First-principles data

| Formula | Symmetry | Case | Method | Remark | Result |
|---|---|---|---|---|---|
| SnSiO$_4$(110) surface | I4$_1$/amd | d$_{slab}$ = 11.6 Å | PBE | - | average nearest-neighbor distance 1.733 Å; distance between the top and bottom atomic planes of the slab 11.27 Å; shortest interatomic distance d$_{min}$ 1.642 Å |
| BiSbSeTe2 | R3m | - | optB88-vdW | - | single-crystal elastic constant C33 33.51 GPa; single-crystal elastic constant C44 18.13 GPa |
| Sn$_2$Si$_3$Ge$_5$ | Cm | antimony at the germanium position (site 2 of 5), on 1 of 15 sublattice sites | PET-OMAD-S (machine-learned potential) | - | substitution energy 0.54 eV |
| ScAlPAs | Pmn21 | (100) surface, 6.1 Å film | PBEsol | - | surface energy 0.77 J m-2 |
| PdPtGeSi | Pmc2$_1$ | - | LDA | - | mean density of states in a window of roughly ±0.2 eV centred on E$_F$ 0.260 states/eV per atom |
| Pt$_4$Se$_5$Te$_3$ | P3m1 | bismuth at the tellurium position (site 1 of 3), on 1 of 9 sublattice sites | PBE+D3(BJ) | - | substitution energy 0.24 eV |
| SnGeSi2O8 | Pm | - | SevenNet-0 (machine-learned potential) | - | isotropic aggregate V$_S$ 4.917 km/s; θ$_D$^el 768.5 K |
| NbTiHfN$_3$(010) surface | Imm2 | d$_{slab}$ = 4.4 Å | PBEsol | - | electron work function 2.89 eV |
| AlIn$_2$N$_3$ | P3m1 | - | PBE | - | calculated largest E$_g$ near the Fermi energy 0.349 eV; calculated gap between the highest occupied and lowest unoccupied levels 0.349 eV |
| SnZrS$_4$(110) surface | Imma | d$_{slab}$ = 7.6 Å | PBEsol | doubtful: it includes the strain energy of another functional's geometry | surface energy 0.42 J m-2 |
| rhombohedral perovskite lanthanum gallate | - | - | MACE-MPA-0 (machine-learned potential) | - | formation energy per atom -2.84 eV atom⁻¹ |
| AlScN$_2$(010) surface | Pna2$_1$ | d$_{slab}$ = 10.3 Å | LDA | doubtful: it includes the strain energy of another functional's geometry | surface energy 2.09 J m-2 |